First-principles data

compound  system  functional  remark  result
heterostructure of monolayer SnSe$_{2}$ on polar monolayer CuInP$_{2}$Se$_{6}$  √3×√3 on 1×1 coincidence cells with 30° rotation, polar layer strained, dipole flipped from away from SnSe$_{2}$ to toward it  optB86b-vdW  not checked against measurements; sensitive to the choice of valence shells  area-normalised change in total energy -0.88 meV/Å²
monolayer ZrS2 on a polar monolayer of α-In2Se3-type In2Te3  2×2 on √3×√3 cells, rotated by 30°, the polar layer strained to fit, as the polar layer's dipole switches from away from ZrS2 to toward it  rev-vdW-DF2  not checked against measurements; rough, as the gap is nearly or fully closed; sensitive to the choice of valence shells  area-normalised change in total energy -0.63 meV/Å²
monolayer ZrS2 on a polar monolayer of CuInP2Se6  √3×√3 on 1×1 cells, rotated by 30°, the polar layer strained to fit, as the polar layer's dipole switches from away from ZrS2 to toward it  r²SCAN+rVV10  not checked against measurements  area-normalised change in total energy -0.78 meV/Å²; electrostatic potential step change, top minus bottom vacuum 0.702 V; change in the valence band discontinuity ΔE$_{v}$ (ZrS$_{2}$ minus polar layer) -0.314 eV; change in the ZrS$_{2}$ conduction band edge measured from the polar layer's conduction band edge -0.331 eV; mean electrostatic potential shift Δφ at the atoms of ZrS$_{2}$ minus that at the atoms of the polar layer 0.332 V
heterostructure of monolayer WSe$_{2}$ on polar monolayer CuBiP$_{2}$Se$_{6}$  (2×2) on (1×1), polar sheet strained to be commensurate, on flipping its out-of-plane polarisation from away to towards WSe$_{2}$  optB86b-vdW  not checked against measurements; sensitive to the choice of valence shells  area-normalised change in total energy -1.05 meV/Å²